Task: estimate the HSE06 hybrid DFT result for CaCdAl$_{8}$O$_{14}$ (calcium cadmium aluminum oxide) (C2).
Answer: electron effective mass 0.45 m_e

Task: estimate the HSE06 hybrid DFT result for Ag$_{2}$AcLaSe$_{4}$ (silver actinium lanthanum selenide) (P2/m).
Answer: electron effective mass 0.19 m_e

Q: What does vdW-DF2 give for RbCsMgBr$_{4}$ (rubidium cesium magnesium bromide) (I4mm)?
A: The electron effective mass is 0.34 m_e.

Task: estimate the r²SCAN+rVV10 result for Ba$_{3}$Lu$_{4}$O$_{9}$ (barium lutetium oxide) (R$\bar{3}$).
Answer: electron effective mass 0.49 m_e

Q: What does TASK give for InAl$_{3}$P$_{2}$Sb$_{2}$ (Cmm2)?
A: The electron effective mass is 0.25 m_e.

Q: What does DFT (PBEsol) give for GaB$_{2}$P$_{2}$Sb (P3m1) (remark: doubtful: the gap is so narrow that the bands may be inverted)?
A: The electron effective mass is 0.32 m_e.

Q: What does r2SCAN meta-GGA give for CdBe$_{6}$S$_{7}$ (cadmium beryllium sulfide) (R3m)?
A: The electron effective mass is 0.42 m_e.

Q: What does r²SCAN+rVV10 give for HgTlAs$_{3}$O$_{6}$ (R3)?
A: The electron effective mass is 0.91 m_e.

Q: What does DFT (PBEsol) give for InFeBr$_{6}$ (indium iron bromide) (P$\bar{1}$) (remark: doubtful)?
A: The electron effective mass is 1.53 m_e.

Task: estimate the GLLB-SC result for MgPbHg$_{2}$S$_{4}$ (magnesium lead mercury sulfide) (I$\bar{4}$2m).
Answer: electron effective mass 0.38 m_e

Task: estimate the PBEsol+D3(BJ) result for AsSCl (P6$_{3}$mc).
Answer: electron effective mass 0.48 m_e

Task: estimate the DFT (PBEsol) result for RbLiBr$_{2}$ (rubidium lithium bromide) (Immm).
Answer: electron effective mass 0.36 m_e